Computed values

r²SCAN+U run on rhombohedral Li₂CdNiF₆ [R3, No. 146] finished: net moment = 0.20 μB per atom
r2SCAN meta-GGA run on orthorhombic CaRh₆In₅ [Cmmm, No. 65] finished: absorption of a small sphere in water (400 to 700 nm) = 18 μm²/μm³, absorption of a small sphere in water (700 to 1350 nm) = 6.0 μm²/μm³
r2SCAN meta-GGA run on trigonal CaLaCu₂Si₂ [P3̄m1, No. 164] finished: states at the Fermi level = 0.34 per eV per atom
r2SCAN meta-GGA run on monoclinic Ca₂PdSi [P2₁/m, No. 11] finished: electrons per atom (filled shells, Pd 4d) = 9.6, band centre from the Fermi level (filled shells, Pd 4d) = -3.34 eV, electrons per atom (filled shells, Si 3p) = 3.9, band centre from the Fermi level (filled shells, Si 3p) = -2.03 eV
r2SCAN meta-GGA run on hexagonal TlCaP₃O₉ [P6̄c2, No. 188] finished: energy above hull = 0.0 meV/atom, cohesive energy = 5.31 eV/atom, density = 3.69 g/cm³, formation energy with spin-orbit coupling = -2.449 eV/atom
r2SCAN meta-GGA run on orthorhombic Eu(HF₂)₂ [Fddd, No. 70] finished: nearest neighbours (H–F) = 1.14 Å, nearest neighbours (Eu–F) = 2.51 Å
r2SCAN meta-GGA run on hexagonal Y₅Sn₃S [P6₃/mcm, No. 193] finished: reflectance (450 nm) = 44 %, reflectance (550 nm) = 45 %, reflectance (633 nm) = 46 %, reflectance (650 nm) = 45 %
r²SCAN+rVV10 run on 1T-TiSeS [P3m1] finished: bulk modulus = 39 GPa
r²SCAN+rVV10 run on triclinic VTeSe [P1̄, No. 2] finished: largest spin moment within a sphere = 1.41 μB, best other order less best altermagnet = -61 meV per magnetic atom
r2SCAN meta-GGA run on tetragonal BaMgAu₂Ga [I4̄m2, No. 119] finished: interband ε2 (3 eV) = 9.0, interband ε2 (5 eV) = 6.0
r2SCAN meta-GGA run on La3PdAu3 [Imm2] finished: electrons per atom (filled shells, La 5d) = 2.1, band centre from the Fermi level (filled shells, La 5d) = -2.40 eV, electrons per atom (filled shells, La 4f) = 0.2, band centre from the Fermi level (filled shells, La 4f) = -2.38 eV, electrons per atom (filled shells, Pd 4d) = 9.3, band centre from the Fermi level (filled shells, Pd 4d) = -3.07 eV
r2SCAN meta-GGA run on tetragonal CeIr₂Ge₂ [P4/nmm, No. 129] finished: states at the Fermi level per eV per atom of its element (Ce 5d) = 0.48, states at the Fermi level per eV per atom of its element (Ce 4f) = 1.58, states at the Fermi level per eV per atom of its element (Ir 5d) = 0.32, states at the Fermi level per eV per atom of its element (Ge 4s) = 0.026, states at the Fermi level per eV per atom of its element (Ge 4p) = 0.25
r²SCAN+rVV10 run on triclinic C₃₂H₂₀CrF₁₀O₄P₂ [P1̄, No. 2] finished: electrons per atom (filled shells, P 3p) = 2.7, band centre from the valence band top (filled shells, P 3p) = -4.44 eV, electrons per atom (filled shells, O 2p) = 4.4, band centre from the valence band top (filled shells, O 2p) = -6.25 eV, electrons per atom (filled shells, F 2p) = 5.1, band centre from the valence band top (filled shells, F 2p) = -6.89 eV
r2SCAN meta-GGA run on Sc4CoRhCu2 [R-3m] finished: field gradient Vzz (Co) = 0.61 ×10²¹ V/m², field gradient's asymmetry (Co) = 0.00, quadrupole coupling size (Co) = 6.18 MHz, highest NQR line (Co) = 1.32 MHz, field gradient Vzz (Rh) = -1.08 ×10²¹ V/m², field gradient's asymmetry (Rh) = 0.00
r2SCAN meta-GGA run on tetragonal InHfRuO₆ [P4₂nm, No. 102], recoil-free γ-ray resonance absorption by ruthenium-99 finished: isomer shift against Ru metal (Ru) = 0.05 mm/s, quadrupole coupling (Ru) = 0.18 mm/s, field gradient Vzz (Ru) = 2.27 ×10²¹ V/m², field gradient's asymmetry (Ru) = 0.99
r2SCAN meta-GGA run on PrIr3B2 [P6/mmm] finished: resistivity times mean free path along worst axis = 22.3 ×10⁻¹⁶ Ω m²